DFT results

[DFT-r2SCAN] low quartz (silicon(IV) oxide), defect pair of the oxygen self-interstitial and a zirconium substitutional on silicon (O(i)–Zr(Si)), net spin 2 μB at charge +2 and 1 μB at charge +1 (remark: it has rearranged away from the named sites; one vibration describes it poorly; from an extrapolated curve; such barriers missed their lab check, and real ones can be far lower): classical hole trapping barrier from configuration-coordinate potential energy curves, defect charge +1 before capture = 0.66 eV, hole capture barrier from Marcus theory (initial charge state +1) = 0.37 eV
[DD-r2SCAN] diamond cubic elemental silicon, defect pair of a substitutional carbon atom and a substitutional bismuth atom (CSi–BiSi), net spin 0 μB at charge +1 and 1 μB at charge 0 (remark: from an extrapolated curve; such barriers missed their lab check, and real ones can be far lower): ΔEb for electron capture, q = +1 (classical, from potential energy curves along the configuration coordinate) = 0.21 eV, classical hole trapping barrier from configuration-coordinate potential energy curves, defect charge 0 before capture = 0.07 eV